Task: estimate the PBEsol result for GeBiF5 in C2/c (on the lattice of SnBiF5).
Answer: mean nearest-neighbour distance 2.101 angstrom and average distance from the Ge site to its 4 nearest neighbors 2.061 angstrom

Task: estimate the r2SCAN result for monoclinic ordered Ca2Se0.5S2.5 in #8 (lattice fixed to that of Ba4SeS5).
Answer: mean nearest-neighbour distance 2.652 angstrom and average distance from the Ca site to its 7 nearest neighbors 3.213 angstrom

Q: What does r2SCAN give for tetragonal MoZn2Al in #123 (+4.5% shear, axes [100] and [001])?
A: The mean nearest-neighbour distance is 2.662 angstrom, the shortest Zn nearest-neighbour distance is 2.662 angstrom and the first-shell Zn bond distance (max.) is 2.813 angstrom.

Q: What does r2SCAN give for NbPt in Pmma (+1.6% uniaxial strain along [001], other dimensions held)?
A: The mean nearest-neighbour distance is 2.789 angstrom, the shortest Pt nearest-neighbour distance is 2.789 angstrom and the first-shell Pt bond distance (max.) is 2.937 angstrom.